formula & case & functional & remark & length of the longest O-C bond within the adsorbed species [Å] & length of the longest C-F bond within the adsorbed species [Å] \\
\hline
Cu(hfac)(cod) adsorbed on Al/Cu-terminated η2-CuAl(001) (axes b < c < a) & cod: 1,5-cyclooctadiene, hfac: hexafluoroacetylacetonate & rev-vdW-DF2 & an adsorbed state has a lower form, perhaps behind a barrier; some starts fell apart, so it may be short-lived & 1.44 & 1.38 \\